Simulation summary

When the (001) facet of Th2TlC2Te2 [C2/m] is calculated with r2SCAN+rVV10, the γ_surf is 0.34 J/m².